DFT results

r2SCAN+rVV10 gives a freestanding (101)-oriented HfO₂ thin film 8 cation layers thick, cut from the ferroelectric orthorhombic Pca2_1 phase (polar axis ∥ c, bare, relaxed in-plane cell, as-cut areas, +/− faces defined by as-cut P) (remark: not checked against measurements; the film left that phase as it relaxed, and what it became depends on the search) an effective coordination number (ECoN) of cation layer 1 from the positive polar face of 5.1, an effective coordination number (ECoN) of cation layer 2 from the positive polar face of 6.9, an effective coordination number (ECoN) of cation layer 3 from the positive polar face of 6.7, an effective coordination number (ECoN) of cation layer 4 from the positive polar face of 6.8, an effective coordination number (ECoN) of cation layer 5 from the positive polar face of 6.8 and an effective coordination number (ECoN) of cation layer 6 from the positive polar face of 6.7. r2SCAN+rVV10 predicts that a freestanding (010)-oriented ZrO₂ thin film 6 cation layers thick, cut from the ferroelectric orthorhombic Pca2_1 phase (P ∥ c, 3 H₂O(ads) per face, 27 Å² cell) (remark: not checked against measurements) has an effective co-ordination number of cation layer 1, counting inwards from each face and averaging the two of 6.8, an effective co-ordination number of cation layer 2, counting inwards from each face and averaging the two of 6.8 and an effective co-ordination number of cation layer 3, counting inwards from each face and averaging the two of 6.8. r2SCAN+rVV10 predicts that a freestanding anatase (I41/amd) TiO₂ (112) slab with 6 cation layers (each surface carrying 1 added HF per 29 Å²) (remark: not checked against measurements) has an effective co-ordination number of cation layer 1, counting inwards from each face and averaging the two of 4.8, an effective co-ordination number of cation layer 2, counting inwards from each face and averaging the two of 5.9 and an effective co-ordination number of cation layer 3, counting inwards from each face and averaging the two of 6.0. r2SCAN+rVV10 gives a freestanding (111)-oriented Hf₀.₅Zr₀.₅O₂ thin film 5 cation layers thick, cut from the ferroelectric orthorhombic Pca2_1 phase (Ps along c, interleaved Hf and Zr atomic layers, double-sided H₂O adsorption, 1 per side per 45 Å² cell) (remark: not checked against measurements) an effective coordination number (ECoN) of cation layer 1 from the positive polar face of 5.9, an effective coordination number (ECoN) of cation layer 2 from the positive polar face of 6.7, an effective coordination number (ECoN) of cation layer 3 from the positive polar face of 6.6, an effective coordination number (ECoN) of cation layer 4 from the positive polar face of 6.5 and an effective coordination number (ECoN) of cation layer 5 from the positive polar face of 6.0.